compound	space group	method	effective mass of electrons [m_0]
Zn4TeSeS2	Cm	r²SCAN	0.17